First-principles data

## an adlayer of OH on Si-terminated CoSi2(111), 1.12 nm² cell
r²SCAN+rVV10//rev-vdW-DF2 results
remark: not checked against measurements
mean formation energy per adsorbate (0.9 per nm², against H2O(g) and H2(g)): -0.83 eV

## an adlayer of CH3O on Si-terminated C54-TiSi2(111), 1.36 nm² cell
optB88-vdW//rev-vdW-DF2 results
remark: not checked against measurements
mean formation energy per adsorbate (0.7 per nm², against CH4(g), H2O(g) and H2(g)): 0.04 eV

## OH/RhSi(011) adlayer system with Si termination (MnP-type, b < a < c), in-plane cell area 1.58 nm²
r²SCAN+rVV10//rev-vdW-DF2 results
remark: not checked against measurements; the surface itself rearranges; at best metastable in rev-vdW-DF2
mean formation energy per adsorbate (13.9 per nm², against H2O(g) and H2(g)): -0.72 eV

## nickel (111) surface with adsorbed HCOO, in-plane cell area 0.85 nm²
RPBE//rev-vdW-DF2 results
remark: not checked against measurements
mean formation energy per adsorbate (8.3 per nm², against H2O(g), CH4(g) and H2(g)): 2.49 eV
mean formation energy per adsorbate (9.4 per nm², against H2O(g), CH4(g) and H2(g)): 2.74 eV

## an adlayer of (CH3)3CN on Si-terminated TaSi2(10-12), 2.04 nm² cell
RPBE//rev-vdW-DF2 results
remark: not checked against measurements; the surface itself rearranges; a forced packing, past saturation
mean formation energy per adsorbate (4.4 per nm², against CH4(g), NH3(g) and H2(g)): 4.91 eV

## N adlayer on the Ru(10$\bar{1}$5) surface, in-plane cell area 1.35 nm²
r²SCAN+rVV10//rev-vdW-DF2 results
remark: the surface itself rearranges
mean formation energy per adsorbate (14.8 per nm², against N2(g)): -0.19 eV
mean formation energy per adsorbate (18.5 per nm², against N2(g)): 0.12 eV
mean formation energy per adsorbate (19.2 per nm², against N2(g)): 0.20 eV

## an adlayer of atomic F on Mo(321), 1.11 nm² cell
RPBE//rev-vdW-DF2 results
remark: the surface itself rearranges; may be far too high, as forms that rebuild the surface were set aside
mean formation energy per adsorbate (21.6 per nm², against F2(g)): -3.06 eV
mean formation energy per adsorbate (23.4 per nm², against F2(g)): -2.96 eV

## an adlayer of CN on Al-terminated θ-CuAl2(001), 1.46 nm² cell
rev-vdW-DF2 results
remark: not checked against measurements; the surface itself rearranges
mean formation energy per adsorbate (4.1 per nm², against CH4(g), NH3(g) and H2(g)): 2.20 eV
mean formation energy per adsorbate (6.8 per nm², against CH4(g), NH3(g) and H2(g)): 2.27 eV

## an adlayer of atomic Mo on Si-terminated Mo3Si(110), 1.35 nm² cell
r²SCAN+rVV10//rev-vdW-DF2 results
remark: not checked against measurements
mean formation energy per adsorbate (0.7 per nm², against Mo(s)): 1.27 eV
mean formation energy per adsorbate (17.7 per nm², against Mo(s)): 0.40 eV

## (CH$_{3}$)$_{3}$CN* on Si-terminated tetragonal MoSi$_{2}$(112), in-plane cell area 1.65 nm²
rev-vdW-DF2 results
remark: not checked against measurements; the surface itself rearranges; at best metastable in rev-vdW-DF2; a forced packing, past saturation
mean formation energy per adsorbate (4.8 per nm², against CH4(g), NH3(g) and H2(g)): 3.10 eV

## N/PtSi(011), Si-terminated, axes b < a < c, in-plane cell area 1.58 nm²
optB88-vdW//rev-vdW-DF2 results
remark: not checked against measurements; the surface itself rearranges; at best metastable in rev-vdW-DF2; lies above a mixture of thinner and denser layers in rev-vdW-DF2; may be far too high, as forms that rebuild the surface were set aside
mean formation energy per adsorbate (2.5 per nm², against N2(g)): 0.48 eV
mean formation energy per adsorbate (5.1 per nm², against N2(g)): 0.59 eV
mean formation energy per adsorbate (6.3 per nm², against N2(g)): 0.54 eV
mean formation energy per adsorbate (7.6 per nm², against N2(g)): 0.55 eV

## adsorption layer of NH$_{2}$ on the (10$\bar{1}$1) facet of epsilon-phase TaN with nitrogen termination, in-plane cell area 1.12 nm²
rev-vdW-DF2 results
remark: not checked against measurements; at best metastable in rev-vdW-DF2; a forced packing, past saturation
mean formation energy per adsorbate (14.3 per nm², against NH3(g) and H2(g)): -0.31 eV

## an adlayer of atomic C on Al-terminated γ-TiAl(110), 1.37 nm² cell
optB88-vdW//rev-vdW-DF2 results
remark: not checked against measurements; the surface itself rearranges
mean formation energy per adsorbate (2.2 per nm², against CH4(g) and H2(g)): 1.10 eV
mean formation energy per adsorbate (11.0 per nm², against CH4(g) and H2(g)): 1.23 eV
mean formation energy per adsorbate (11.7 per nm², against CH4(g) and H2(g)): 1.24 eV

## layer of adsorbed CH$_{3}$C on Ni/Si-terminated NiSi(010) (lattice parameters b < a < c), in-plane cell area 1.16 nm²
RPBE//rev-vdW-DF2 results
remark: not checked against measurements; the surface itself rearranges; at best metastable in rev-vdW-DF2
mean formation energy per adsorbate (9.5 per nm², against CH4(g) and H2(g)): 3.11 eV

## SiH$_{3}$ adlayer on Si-terminated NiSi$_{2}$(111), in-plane cell area 1.15 nm²
RPBE//rev-vdW-DF2 results
remark: not checked against measurements
mean formation energy per adsorbate (0.9 per nm², against SiH4(g) and H2(g)): -0.29 eV
mean formation energy per adsorbate (2.6 per nm², against SiH4(g) and H2(g)): -0.20 eV
mean formation energy per adsorbate (4.3 per nm², against SiH4(g) and H2(g)): -0.14 eV
mean formation energy per adsorbate (5.2 per nm², against SiH4(g) and H2(g)): -0.04 eV
mean formation energy per adsorbate (6.1 per nm², against SiH4(g) and H2(g)): 0.06 eV
mean formation energy per adsorbate (6.9 per nm², against SiH4(g) and H2(g)): 0.20 eV

## an adlayer of N(CH3)2 on Si-terminated NbSi2(10-12), 1.53 nm² cell
RPBE//rev-vdW-DF2 results
remark: not checked against measurements; the surface itself rearranges; a forced packing, past saturation
mean formation energy per adsorbate (6.5 per nm², against CH4(g), NH3(g) and H2(g)): 3.29 eV
mean formation energy per adsorbate (7.2 per nm², against CH4(g), NH3(g) and H2(g)): 3.76 eV